[HISS] ordered Hf0.5Ti0.5Au in C2/m: total magnetic moment per atom = 0.41 μB per atom
[DFT-PBEsol] VRuCoGa in F-43m, (110) facet, d_slab = 6.2 Å (remark: doubtful): total magnetic moment per atom = 0.00 μB per atom
[DFT (LDA)] RhCo in P4/mmm, (110) facet, d_slab = 9.2 Å: total magnetic moment per atom = 1.05 μB per atom
[vdW-DF-cx] FeCo3Ga2 in P4/mmm, (101) surface, 5.4 Å film: total magnetic moment per atom = 0.89 μB per atom
[DFT (r2SCAN)] trirutile nickel tantalate, (001) facet, d_slab = 18.0 Å: total magnetic moment per atom = 0.22 μB per atom
[BEEF-vdW] CrGeO4 in I41md, (110) facet, d_slab = 4.4 Å: total magnetic moment per atom = 0.33 μB per atom
[hybrid DFT (HSE06)] Hf2TiIrO8 in Cmm2, (100) surface, 10.0 Å film: total magnetic moment per atom = 0.08 μB per atom
[hybrid DFT (HSE06)] inverse trirutile WV2O6, (001) facet, d_slab = 17.2 Å (remark: doubtful: the cells may differ in a second way, such as a distortion that only some of them made, so their differences needn't come from the stated change): total magnetic moment per atom = 0.33 μB per atom
[hybrid DFT (HSE06)] manganese monogermanide in P6/mmm: total magnetic moment per atom = 1.38 μB per atom; vs experiment: MnGe (B20, P213): saturation moment per atom = 0.95 μB (in a saturating field, 5 K, approximate; field-induced technical saturation above about 13 T, helimagnet, magnetization curves)
[hybrid DFT (HSE06)] ScCo2 in P63/mmc, (10-10) facet, d_slab = 4.1 Å: total magnetic moment per atom = 1.00 μB per atom
[DFT (r2SCAN)] Mn2Pt6Ni in Fmmm, (001) facet, d_slab = 5.8 Å (remark: not the ground state): total magnetic moment per atom = 1.14 μB per atom
[DFT-PBEsol] Ti2IrO5 in C2/m, (100) facet, d_slab = 9.6 Å: total magnetic moment per atom = 0.00 μB per atom
[DFT-PBEsol] U2CrN3 in Immm, (010) facet, d_slab = 7.4 Å (remark: doubtful): total magnetic moment per atom = 0.62 μB per atom
[DFT-PBEsol] Cu2Ge3O8 in C2/m, (100) facet, d_slab = 14.4 Å (remark: not the ground state): total magnetic moment per atom = 0.15 μB per atom
[hybrid DFT (HSE06)] Ba2MnO4 in I4/mmm, (100) facet, d_slab = 9.8 Å (remark: not the ground state): total magnetic moment per atom = 0.50 μB per atom
[DFT (r2SCAN)] Rh4Co in C2/m, (001) facet, d_slab = 11.2 Å: total magnetic moment per atom = 0.90 μB per atom
[hybrid DFT (HSE06)] RuCo2Ni2Al5 in Amm2, (010) facet, d_slab = 4.0 Å: total magnetic moment per atom = 0.51 μB per atom
[hybrid DFT (HSE06)] Ba2UMnS4O2 in I4/mmm: total magnetic moment per atom = 0.50 μB per atom
[hybrid DFT (HSE06)] Mn3Co4Ga in I4/mmm, (100) surface, 7.9 Å film: total magnetic moment per atom = 2.25 μB per atom
[DFT (r2SCAN)] Fe3PdNi6 in P21/m, (001) facet, d_slab = 8.2 Å: total magnetic moment per atom = 1.42 μB per atom
[DFT-PBEsol] PtNi3 in I4/mmm, (100) surface, 5.4 Å film: total magnetic moment per atom = 0.67 μB per atom
[HSE12s] La2CoNiO6 in R-3, (11-20) surface, 10.9 Å film (remark: doubtful: the run may have ended in a false, metastable or unconverged electronic or spin state): total magnetic moment per atom = 0.20 μB per atom
[DFT (r2SCAN)] PdNi2 in P-3m1, (10-10) facet, d_slab = 6.7 Å: total magnetic moment per atom = 0.68 μB per atom
[hybrid DFT (HSE06)] SrNi2F6 in P-31m, (11-20) facet, d_slab = 10.4 Å: total magnetic moment per atom = 0.44 μB per atom